We ran SOGGA on TlRbKI3 in C2/c and found that its ΔH_mix relative to K2TlI3 (Immm) and Rb2TlI3 (Immm) is 0.861 meV atom⁻¹.